DFT results

| compound | space group | system | method | remark | result |
|---|---|---|---|---|---|
| Ta3Nb3CN5 | P4mm | - | PET-OMat-S (machine-learned potential) | - | G_H 125.8 GPa; VRH-averaged elastic modulus E 331.4 GPa; elastic stiffness c11 498.8 GPa; elastic stiffness c12 304.9 GPa; elastic stiffness c13 155.9 GPa; elastic stiffness c33 505.0 GPa |
| HfIr3CoRh2As4 | Pm, monoclinic | - | GGA-PBE | - | formation enthalpy -0.32 eV per atom |
| Ta4Nb2CN5 | Pm, monoclinic | - | GGA-PBE | - | average nearest-neighbor distance around Nb (CN = 3) 2.132 Å |
| theta-TaN | - | neutral nitrogen self-interstitial (N_i), 36-atom supercell, N-rich conditions | GGA-PBEsol | - | ΔE_f 4.39 eV |
| IrCoAl2 | P4/mmm, tetragonal | substitutional gallium on the aluminum site (Ga_Al), 25% Ga doping | GGA-PBEsol | - | a-axis length 2.927 Å; unit cell dimension c 5.799 Å; average bond length at the dopant site (14 nearest neighbors) 2.698 Å; change in average atomic volume 0.520 % |
| OsCoSb4 | P2/m, monoclinic | - | LDA | without LO-TO splitting | highest optical phonon frequency at Γ 260 cm^-1 |
| Zn2Al5 | C2/m, monoclinic | substitutional germanium on the aluminum site (Ge_Al) (next to 6 Al and 6 Zn), 10% Ge doping | LDA | - | mean density of states in a window of roughly ±0.4 eV centred on E_F 0.373 states/eV per atom |
| ordered CdI1.5Cl0.5 | R-3m, rhombohedral | neutral chlorine-on-iodine antisite (Cl_I), 24-atom supercell, referenced to the pure elements | PBE+D3(BJ) | - | ΔE_f -0.44 eV |
| Hf2CN | R-3m, rhombohedral | - | GGA-PBEsol | - | mean density of states in a window of roughly ±0.2 eV centred on E_F 0.212 states/eV per atom; average Fermi velocity 9.549 10⁵ m/s |
| Cs2PtI6 | Fm-3m | Ga substituting for Pt, 1 in 4 | PET-OMat-S (machine-learned potential) | - | substitution energy -0.30 eV |
| zinc blende GaBi | F-43m, cubic | (110)-oriented surface, film thickness 13.4 Å | revPBE+D3(BJ) | doubtful | mean density of states in a window of roughly ±0.2 eV centred on E_F 0.042 states/eV per atom |
| CoFe | R-3m | (11-20) surface, 6.3 Å film | LDA | - | WF 3.87 eV |